When antipolar orthorhombic Hf<sub>0.5</sub>Zr<sub>0.5</sub>O<sub>2</sub> (space group Pbca) in which yttrium and scandium substitute for 6.25% and 6.25% of the cations, respectively, and 3.12% of the oxygen sites are left empty to compensate (stress-free, one quasi-random Hf14Zr14Y2Sc2O62 cell) is calculated with r²SCAN+rVV10, the effective coordination number of Sc is 6.3, the average bond distance of Sc to its bonded neighbors is 2.139 Å, the effective coordination number of O is 3.4 and the average bond distance of O to its bonded neighbors is 2.139 Å.
When polar Pca2₁ ZrO<sub>2</sub> with cation-site fractions of 3.12% Sc and 3.12% Ta (stress-free, one quasi-random Zr30ScTaO64 cell) is calculated with r²SCAN+rVV10, the effective coordination number of Sc is 6.7, the average bond distance of Sc to its bonded neighbors is 2.163 Å, the effective coordination number of Zr is 6.7, the average bond distance of Zr to its bonded neighbors is 2.145 Å, the effective coordination number of Ta is 6.6 and the average bond distance of Ta to its bonded neighbors is 2.044 Å.
When antipolar orthorhombic (Pbca) HfO<sub>2</sub> co-doped with 12.5 cat.% Sc and 12.5 cat.% Nb (stress-free, one quasi-random Hf24Sc4Nb4O64 cell) is calculated with r²SCAN+rVV10, the effective coordination number of Sc is 6.7, the average bond distance of Sc to its bonded neighbors is 2.157 Å, the effective coordination number of Hf is 6.8, the average bond distance of Hf to its bonded neighbors is 2.130 Å, the effective coordination number of Nb is 6.6 and the average bond distance of Nb to its bonded neighbors is 2.047 Å.
We ran r²SCAN+rVV10 on P42/nmc tetragonal ZrO<sub>2</sub>, Sc on 6.25% of cation sites, compensating O vacancies on 1.56% of O sites (clamped to the polar phase's (111) plane at -2% biaxial strain, in its own lowest orientation, one quasi-random Zr30Sc2O63 cell) and found that its effective coordination number of Sc is 6.3, its average bond distance of Sc to its bonded neighbors is 2.144 Å, its effective coordination number of Zr is 6.7, its average bond distance of Zr to its bonded neighbors is 2.150 Å, its effective coordination number of O is 3.4 and its average bond distance of O to its bonded neighbors is 2.149 Å.
We ran r²SCAN+rVV10 on tetragonal (P42/nmc) Hf0.5Zr0.5O2 with Sc on 12.5% of the cation sites and Ta on 12.5% of the cation sites (stress-free, one quasi-random Hf12Zr12Sc4Ta4O64 cell) and found that its effective coordination number of Sc is 6.2, its average bond distance of Sc to its bonded neighbors is 2.148 Å, its effective coordination number of Hf is 6.6, its average bond distance of Hf to its bonded neighbors is 2.133 Å, its effective coordination number of Zr is 6.5 and its average bond distance of Zr to its bonded neighbors is 2.140 Å.
We ran r²SCAN+rVV10 on scandium-doped HfO<sub>2</sub>, monoclinic P21/c polymorph, 6.25% cation-site substitution, 1.56% of O sites vacant as compensation (clamped to the polar phase's (111) plane at -2% biaxial strain, in its own lowest orientation, one quasi-random Hf30Sc2O63 cell) (remark: the monoclinic phase is strongly distorted) and found that its effective coordination number of Sc is 5.6, its average bond distance of Sc to its bonded neighbors is 2.091 Å, its effective coordination number of Hf is 6.4, its average bond distance of Hf to its bonded neighbors is 2.108 Å, its effective coordination number of O is 3.3 and its average bond distance of O to its bonded neighbors is 2.111 Å.
When tetragonal (P42/nmc) HfO2 with Sc on 3.12% of the cation sites and Ta on 3.12% of the cation sites (stress-free, one quasi-random Hf30ScTaO64 cell) is calculated with r²SCAN+rVV10, the effective coordination number of Sc is 6.3, the average bond distance of Sc to its bonded neighbors is 2.157 Å, the effective coordination number of Hf is 6.6, the average bond distance of Hf to its bonded neighbors is 2.135 Å, the effective coordination number of Ta is 5.2 and the average bond distance of Ta to its bonded neighbors is 1.978 Å.
We ran r²SCAN+rVV10 on polar orthorhombic (Pca21) ZrO2 with Sc on 6.25% of the cation sites, compensating vacancies on 1.56% of the O sites and uncompensated vacancies on 1.56% of the O sites (stress-free, one quasi-random Zr30Sc2O62 cell) and found that its effective coordination number of Sc is 6.2, its average bond distance of Sc to its bonded neighbors is 2.137 Å, its effective coordination number of Zr is 6.6, its average bond distance of Zr to its bonded neighbors is 2.142 Å, its effective coordination number of O is 3.4 and its average bond distance of O to its bonded neighbors is 2.141 Å.
We ran r²SCAN+rVV10 on perovskite-type GdScO<sub>3</sub> ((001) film at +2% biaxial strain, space group P21/m) (remark: not checked against measurements) and found that its effective coordination number of Sc is 6, its greatest distance of any Sc atom from its ideal site is 0.00 Å and its greatest distance of any O atom from its ideal site is 0.75 Å.
We ran r²SCAN+rVV10 on P42/nmc tetragonal HfO<sub>2</sub>, Sc on 12.5% of cation sites, compensating O vacancies on 3.12% of O sites (clamped to the polar phase's (001) plane at +2% biaxial strain, in its own lowest orientation, one quasi-random Hf28Sc4O62 cell) (remark: the tetragonal cell is distorted, and is tetragonal only on average) and found that its effective coordination number of Sc is 5.5, its average bond distance of Sc to its bonded neighbors is 2.124 Å, its effective coordination number of Hf is 6.2, its average bond distance of Hf to its bonded neighbors is 2.120 Å, its effective coordination number of O is 3.2 and its average bond distance of O to its bonded neighbors is 2.124 Å.
When tetragonal (P42/nmc) ZrO2 with Sc on 3.12% of the cation sites and Nb on 3.12% of the cation sites (stress-free, one quasi-random Zr30ScNbO64 cell) is calculated with r²SCAN+rVV10, the effective coordination number of Sc is 6.5, the average bond distance of Sc to its bonded neighbors is 2.170 Å, the effective coordination number of Zr is 6.7, the average bond distance of Zr to its bonded neighbors is 2.154 Å, the effective coordination number of Nb is 4.3 and the average bond distance of Nb to its bonded neighbors is 1.926 Å.
When co-substituted orthorhombic HfO<sub>2</sub> (space group Pbcn, No. 60) with 12.5% Sc occupancy of the cation sites and 6.25% F occupancy of the anion sites (stress-free, one quasi-random Hf28Sc4O60F4 cell) is calculated with r²SCAN+rVV10, the effective coordination number of Sc is 5.9, the average bond distance of Sc to its bonded neighbors is 2.090 Å, the effective coordination number of Hf is 5.8, the average bond distance of Hf to its bonded neighbors is 2.077 Å, the effective coordination number of O is 2.9 and the average bond distance of O to its bonded neighbors is 2.074 Å.
When P42/nmc tetragonal Hf<sub>0.5</sub>Zr<sub>0.5</sub>O<sub>2</sub>, Sc on 6.25% of cation sites, compensating O vacancies on 1.56% of O sites (clamped to the polar phase's (111) plane at -2% biaxial strain, in its own lowest orientation, one quasi-random Hf15Zr15Sc2O63 cell) is calculated with r²SCAN+rVV10 (remark: the tetragonal cell is distorted, and is tetragonal only on average), the effective coordination number of Sc is 6.2, the average bond distance of Sc to its bonded neighbors is 2.137 Å, the effective coordination number of Hf is 6.4, the average bond distance of Hf to its bonded neighbors is 2.120 Å, the effective coordination number of Zr is 6.6 and the average bond distance of Zr to its bonded neighbors is 2.145 Å.
We ran r²SCAN+rVV10 on antipolar orthorhombic Hf<sub>0.5</sub>Zr<sub>0.5</sub>O<sub>2</sub> (space group Pbca) in which gadolinium and scandium substitute for 3.12% and 3.12% of the cations, respectively, and 1.56% of the oxygen sites are left empty to compensate (stress-free, one quasi-random Hf15Zr15GdScO63 cell) and found that its effective coordination number of Sc is 6.7, its average bond distance of Sc to its bonded neighbors is 2.169 Å, its effective coordination number of O is 3.4 and its average bond distance of O to its bonded neighbors is 2.140 Å.
We ran r²SCAN+rVV10 on antipolar orthorhombic (Pbca) ZrO2 with Sc on 3.12% of the cation sites and F on 1.56% of the anion sites (stress-free, one quasi-random Zr31ScO63F cell) and found that its effective coordination number of Sc is 7.0, its average bond distance of Sc to its bonded neighbors is 2.153 Å, its effective coordination number of Zr is 6.8, its average bond distance of Zr to its bonded neighbors is 2.149 Å, its effective coordination number of O is 3.5 and its average bond distance of O to its bonded neighbors is 2.146 Å.
When perovskite-type LaScO<sub>3</sub> ((001) film at -3% biaxial strain, space group P21/m) is calculated with r²SCAN+rVV10 (remark: not checked against measurements), the effective coordination number of Sc is 5.9, the greatest distance of any Sc atom from its ideal site is 0.00 Å and the greatest distance of any O atom from its ideal site is 0.60 Å.
We ran r²SCAN+rVV10 on tetragonal Hf<sub>0.5</sub>Zr<sub>0.5</sub>O<sub>2</sub> in P42/nmc with La at 6.25% and Sc at 6.25% of the cation sites and O vacancies at 3.12% of the O sites for charge neutrality (stress-free, one quasi-random Hf14Zr14La2Sc2O62 cell) and found that its effective coordination number of Sc is 5.9, its average bond distance of Sc to its bonded neighbors is 2.128 Å, its effective coordination number of O is 3.4 and its average bond distance of O to its bonded neighbors is 2.155 Å.
When GaN with 58.3% cation-site Sc doping in the layered-hexagonal (h-BN-type) phase, layers held planar (stress-free, one quasi-random Sc28Ga20N48 cell) is calculated with r²SCAN+rVV10, the effective coordination number of Sc is 4.8, the average bond distance of Sc to its bonded neighbors is 2.141 Å, the effective coordination number of Ga is 4.3, the average bond distance of Ga to its bonded neighbors is 2.033 Å, the effective coordination number of N is 4.5 and the average bond distance of N to its bonded neighbors is 2.094 Å.
When Sc-substituted wurtzite AlN (25% of all cation sites) with neighboring c-plane cation layers filled one by one (stress-free, Al36Sc12N48 cell) is calculated with r²SCAN+rVV10, the effective coordination number of Sc is 3.9, the average bond distance of Sc to its bonded neighbors is 2.024 Å, the effective coordination number of Al is 4.0, the average bond distance of Al to its bonded neighbors is 1.915 Å, the effective coordination number of N is 3.9 and the average bond distance of N to its bonded neighbors is 1.937 Å.
When polar o-ZrO<sub>2</sub> co-doped with cation-site Sc (3.12%) and anion-site Cl (1.56%) (stress-free, one quasi-random Zr31ScO63Cl cell) is calculated with r²SCAN+rVV10, the effective coordination number of Sc is 6.1, the average bond distance of Sc to its bonded neighbors is 2.138 Å, the effective coordination number of Zr is 6.7, the average bond distance of Zr to its bonded neighbors is 2.149 Å, the effective coordination number of O is 3.4 and the average bond distance of O to its bonded neighbors is 2.146 Å.
When hexagonal GaN (layered, sheets fixed flat) with an average Sc cation-site occupancy of 25% and the dopants in successively filled adjacent layers perpendicular to c (stress-free, Ga36Sc12N48 cell) is calculated with r²SCAN+rVV10, the effective coordination number of Sc is 4.2, the average bond distance of Sc to its bonded neighbors is 2.045 Å, the effective coordination number of Ga is 4.6, the average bond distance of Ga to its bonded neighbors is 2.044 Å, the effective coordination number of N is 4.5 and the average bond distance of N to its bonded neighbors is 2.044 Å.
When polar orthorhombic (Pca21) Hf0.5Zr0.5O2 with Sc on 3.12% of the cation sites and Ta on 3.12% of the cation sites (stress-free, one quasi-random Hf15Zr15ScTaO64 cell) is calculated with r²SCAN+rVV10, the effective coordination number of Sc is 6.7, the average bond distance of Sc to its bonded neighbors is 2.161 Å, the effective coordination number of Hf is 6.8, the average bond distance of Hf to its bonded neighbors is 2.132 Å, the effective coordination number of Zr is 6.8 and the average bond distance of Zr to its bonded neighbors is 2.144 Å.
We ran r²SCAN+rVV10 on polar orthorhombic (Pca21) HfO2 with Sc on 6.25% of the cation sites and F on 3.12% of the anion sites (stress-free, one quasi-random Hf30Sc2O62F2 cell) and found that its effective coordination number of Sc is 6.9, its average bond distance of Sc to its bonded neighbors is 2.147 Å, its effective coordination number of Hf is 6.8, its average bond distance of Hf to its bonded neighbors is 2.130 Å, its effective coordination number of O is 3.4 and its average bond distance of O to its bonded neighbors is 2.128 Å.
We ran r²SCAN+rVV10 on t-phase ZrO<sub>2</sub> (space group P42/nmc) with 6.25 cation% Sc and 3.12 cation% Mo (stress-free, one quasi-random Zr29Sc2MoO64 cell) and found that its effective coordination number of Sc is 6.4, its average bond distance of Sc to its bonded neighbors is 2.163 Å, its effective coordination number of Zr is 6.7, its average bond distance of Zr to its bonded neighbors is 2.154 Å, its effective coordination number of Mo is 4.0 and its average bond distance of Mo to its bonded neighbors is 1.802 Å.
We ran r²SCAN+rVV10 on polar o-HfO<sub>2</sub> co-doped with cation-site Sc (3.12%) and anion-site H (1.56%) (stress-free, one quasi-random Hf31ScO63H cell) and found that its effective coordination number of Sc is 6.9, its average bond distance of Sc to its bonded neighbors is 2.150 Å, its effective coordination number of Hf is 6.8, its average bond distance of Hf to its bonded neighbors is 2.130 Å, its effective coordination number of O is 3.4 and its average bond distance of O to its bonded neighbors is 2.129 Å.
We ran r²SCAN+rVV10 on polar Pca2₁ Hf<sub>0.5</sub>Zr<sub>0.5</sub>O<sub>2</sub> with cation-site fractions of 6.25% Sc and 6.25% Ta (stress-free, one quasi-random Hf14Zr14Sc2Ta2O64 cell) and found that its effective coordination number of Sc is 6.6, its average bond distance of Sc to its bonded neighbors is 2.153 Å, its effective coordination number of Hf is 6.7, its average bond distance of Hf to its bonded neighbors is 2.130 Å, its effective coordination number of Zr is 6.8 and its average bond distance of Zr to its bonded neighbors is 2.143 Å.
When polar Pca2₁ Hf<sub>0.5</sub>Zr<sub>0.5</sub>O<sub>2</sub> with cation-site fractions of 12.5% Sc and 12.5% Nb (stress-free, one quasi-random Hf12Zr12Sc4Nb4O64 cell) is calculated with r²SCAN+rVV10, the effective coordination number of Sc is 6.6, the average bond distance of Sc to its bonded neighbors is 2.152 Å, the effective coordination number of Hf is 6.7, the average bond distance of Hf to its bonded neighbors is 2.129 Å, the effective coordination number of Zr is 6.7 and the average bond distance of Zr to its bonded neighbors is 2.139 Å.
When antipolar orthorhombic (Pbca) HfO<sub>2</sub> co-doped with 12.5 cat.% Sc and 12.5 cat.% Ta (stress-free, one quasi-random Hf24Sc4Ta4O64 cell) is calculated with r²SCAN+rVV10, the effective coordination number of Sc is 6.7, the average bond distance of Sc to its bonded neighbors is 2.157 Å, the effective coordination number of Hf is 6.8, the average bond distance of Hf to its bonded neighbors is 2.130 Å, the effective coordination number of Ta is 6.7 and the average bond distance of Ta to its bonded neighbors is 2.047 Å.
We ran r²SCAN+rVV10 on polar o-Hf<sub>0.5</sub>Zr<sub>0.5</sub>O<sub>2</sub> with 12.5% of the cations replaced by Sc and 3.12% of the O sites left vacant as compensation ((111) film at 0% biaxial strain, one quasi-random Hf14Zr14Sc4O62 cell) and found that its effective coordination number of Sc is 6.2, its average bond distance of Sc to its bonded neighbors is 2.137 Å, its effective coordination number of Hf is 6.6, its average bond distance of Hf to its bonded neighbors is 2.127 Å, its effective coordination number of Zr is 6.5 and its average bond distance of Zr to its bonded neighbors is 2.139 Å.
We ran r²SCAN+rVV10 on co-substituted orthorhombic HfO<sub>2</sub> (space group Pbcn, No. 60) with 3.12% Sc occupancy of the cation sites and 1.56% F occupancy of the anion sites (stress-free, one quasi-random Hf31ScO63F cell) and found that its effective coordination number of Sc is 5.9, its average bond distance of Sc to its bonded neighbors is 2.092 Å, its effective coordination number of Hf is 5.8, its average bond distance of Hf to its bonded neighbors is 2.080 Å, its effective coordination number of O is 2.9 and its average bond distance of O to its bonded neighbors is 2.079 Å.
We ran r²SCAN+rVV10 on Sc-doped, O-deficient anatase TiO<sub>2</sub> (2 Sc_Ti + 1 V_O in 8 f.u.) (lowest arrangement found, stress-free, space group P1) (remark: not checked against measurements; the anatase cell is probably only metastable; the anatase cell is partly reconstructed) and found that its effective coordination number of Sc is 6.2, its greatest distance of any Sc atom from its ideal site is 0.66 Å and its greatest distance of any O atom from its ideal site is 1.34 Å.
When anatase TiO2 with 1 Sc for Ti and 1 interstitial H in 8 formula units (lowest arrangement found, stress-free, space group Cm) is calculated with r²SCAN+rVV10 (remark: not checked against measurements), the effective coordination number of Sc is 5.9, the greatest distance of any Sc atom from its ideal site is 0.05 Å, the greatest distance of any O atom from its ideal site is 0.51 Å, the average length of the bonds to hydrogen is 0.975 Å, the shortest H bond length is 0.975 Å and the effective coordination number of H is 1.